First-principles data

hcp Ag (-3% (0001) biaxial strain) was studied in PET-OMat-S (machine-learned potential), where its E_strain equals 15.84 meV per atom and its mean in-plane stress (negative in compression) equals -5.363 GPa.

Fe5CoSe6 (No. 164) (+0.75% [11-20] uniaxial strain) was studied in PET-OMat-S (machine-learned potential), where its E_strain equals 0.140 meV per atom and its σ (uniaxial, tension positive) equals 0.387 GPa.

Within MACE-MPA-0 (machine-learned potential), TiSiC2 (R3m) (+1.6% uniaxial strain along [11-20]) is found to have an E_strain of 1.393 meV per atom and a σ (uniaxial, tension positive) of 2.393 GPa.

GaN (+1% [0001] uniaxial strain) was studied in DFT (PBE), where its E_strain equals 1.219 meV per atom and its σ (uniaxial, tension positive) equals 3.232 GPa.

Within MACE-MPA-0 (machine-learned potential), SrRuO3 (No. 140) (+1.5% (110) biaxial strain) is found to have an E_strain of 4.382 meV per atom and a mean in-plane stress (negative in compression) of 3.684 GPa.

Within PET-OMat-S (machine-learned potential), SnSi6C7 (No. 160) (-3% [1-100] uniaxial strain) is found to have an E_strain of 12.21 meV per atom and a σ (uniaxial, tension positive) of -11.65 GPa.

Li2NiMn3O8 (No. 166) (-1% (0001) biaxial strain) was studied in HSE06 hybrid DFT (remark: not the ground state; doubtful: it includes the strain energy of another functional's geometry), where its E_strain equals -2.618 meV per atom.

A sheet of HfVS4 (+4% biaxial strain in its plane) was studied in SevenNet-0 (machine-learned potential), where its E_strain equals 19.79 meV per atom and its mean normal membrane stress (tension positive) equals 2.168 N/m.

Within DFT (PBE), LuLaIr6B4 (No. 191) (-1.5% [0001] uniaxial strain) (remark: doubtful) is found to have an E_strain of 2.458 meV per atom.

MgZnSe2 (P3m1) (+0.8% biaxial strain in the (0001) plane) was studied in DFT (PBE), where its E_strain equals 0.831 meV per atom and its mean in-plane stress (negative in compression) equals 0.736 GPa.

Within CHGNet 0.3.0 (machine-learned potential), KLaZr2O6 (No. 51) (+1.5% (001) biaxial strain) is found to have an E_strain of 3.988 meV per atom and a mean in-plane stress (negative in compression) of 2.901 GPa.

V2NbTa2C5 (No. 8) (sheared by +1.2% between the [100] and [010] axes) was studied in PET-MAD-S 1.6 (machine-learned potential), where its E_strain equals 0.974 meV per atom and its shear stress τ equals 2.574 GPa.

Within DFT (PBE), a 2D form of GeSSe (uniaxially strained in-plane by +2.4%, normal to a shortest lattice vector, remaining dimensions unchanged) is found to have an E_strain of 4.579 meV per atom and a 2D uniaxial stress σ (positive in tension) of 1.685 N/m.

Within MACE-MPA-0+D3(BJ) (machine-learned potential), ordered MoS0.5Se1.5 (No. 10) (sheared by +4.5% between the [010] and [001] axes) is found to have an E_strain of 1.307 meV per atom and a shear stress τ of 0.426 GPa.

Within DFT (PBE), ordered InP0.5As0.5 (No. 122) (+0.5% [001] uniaxial strain) is found to have an E_strain of 0.083 meV per atom and a σ (uniaxial, tension positive) of 0.243 GPa.

Within WC, ordered PbSe0.25S0.25Te0.5 (No. 123) (sheared by +4.5% between the [001] and [110] axes) is found to have an E_strain of 2.902 meV per atom and a shear stress τ of 0.659 GPa.

Within DFT (PBEsol), HgZn4S3Se2 (Cm) (+1% biaxial strain in the (0001) plane) is found to have an E_strain of 1.477 meV per atom and a mean in-plane stress (negative in compression) of 1.188 GPa.

HfTi2V2N5 (No. 160) (+0.8% (0001) biaxial strain) was studied in SevenNet-l3i5 (machine-learned potential), where its E_strain equals 1.749 meV per atom and its mean in-plane stress (negative in compression) equals 3.627 GPa.

Within GFN1-xTB (tight binding), GaAl2P3 (No. 21) (-1% (010) biaxial strain) is found to have an E_strain of 1.409 meV per atom and a mean in-plane stress (negative in compression) of -1.064 GPa.

LaBiIn2O6 (No. 164) (-1.6% (0001) biaxial strain) was studied in PET-OMat-S (machine-learned potential), where its E_strain equals 4.551 meV per atom and its mean in-plane stress (negative in compression) equals -2.945 GPa.

Li2TaNbO6 (C2) (-1.5% biaxial strain in the (001) plane) was studied in DFT-LDA, where its E_strain equals 4.805 meV per atom and its mean in-plane stress (negative in compression) equals -4.656 GPa.

alpha-cristobalite SiO2 (P41212) (+2% uniaxial strain along [110], other dimensions held) was studied in BKS (force field), where its E_strain equals 1.056 meV per atom and its σ (uniaxial, tension positive) equals 1.286 GPa.

ordered MgSe0.75Te0.25 (No. 156) (+1.6% [1-100] uniaxial strain) was studied in PET-MAD-S 1.6 (machine-learned potential), where its E_strain equals 0.974 meV per atom and its σ (uniaxial, tension positive) equals 0.701 GPa.

Within DFT (PBEsol), cubic perovskite BaZrO3 (+2% [111] uniaxial strain, lateral dimensions fixed) is found to have an E_strain of 4.924 meV per atom and a σ (uniaxial, tension positive) of 5.302 GPa.

Fe2PtNi9 (No. 65) (+1.6% [100] uniaxial strain) was studied in PET-OMat-S (machine-learned potential), where its E_strain equals 2.048 meV per atom and its σ (uniaxial, tension positive) equals 3.484 GPa.

C40 NbSi2 (-2.4% (0001) biaxial strain) was studied in MACE-MPA-0 (machine-learned potential), where its E_strain equals 21.59 meV per atom and its mean in-plane stress (negative in compression) equals -10.24 GPa.

Within DFT (PBEsol), CuSbS2 (No. 62) (sheared by +3.6% between the [100] and [001] axes) is found to have an E_strain of 2.233 meV per atom and a shear stress τ of 0.990 GPa.

TiSn3S4Se4 (Cm) (+3% uniaxial strain along [100]) was studied in r2SCAN meta-GGA, where its E_strain equals 4.472 meV per atom and its σ (uniaxial, tension positive) equals 1.971 GPa.

ordered Ge1.5Si1.5N4 (No. 174) ((0001) biaxial strain, ε∥ = +3.6%, ε⊥ = 0) was studied in PET-OMat-S (machine-learned potential), where its E_strain equals 42.49 meV per atom and its mean in-plane stress (negative in compression) equals 15.15 GPa.

Within MACE-MPA-0 (machine-learned potential), Rb4FeSbCl12 (No. 123) ((001) biaxial strain, ε∥ = -3%, ε⊥ = 0) is found to have an E_strain of 4.440 meV per atom and a mean in-plane stress (negative in compression) of -0.722 GPa.

Within MACE-MPA-0 (machine-learned potential), HfTi5N6 (No. 12) (+0.8% [100] uniaxial strain) is found to have an E_strain of 0.769 meV per atom and a σ (uniaxial, tension positive) of 3.058 GPa.

CaY2CrO6 (No. 148) ((0001) biaxial strain, ε∥ = -3%, ε⊥ = 0) was studied in PET-OMat-S (machine-learned potential), where its E_strain equals 26.78 meV per atom and its mean in-plane stress (negative in compression) equals -11.65 GPa.